With r²SCAN+SOC, we obtain for a two-dimensional structure of GeSb2SeTe3 [R3m] (1 monolayer) (remark: doubtful) a CBM depth below vacuum of 5.46 eV.
With EAM (force field), we obtain for a (110)-oriented surface of CoPt2Ni [Pmmm] (4.4 Å thick) (remark: doubtful) a specific surface energy of 2.38 J m⁻².
With r²SCAN+D3(BJ), we obtain for Sn4S7Se [P3m1] (remark: doubtful: it includes the strain energy of another functional's geometry) a ΔH_f of -0.58 eV per atom.
Calculations on a (110)-oriented surface of HZO [I41/a] (7.1 Å thick) with DFT (LDA) yield an ionization energy of 6.03 eV.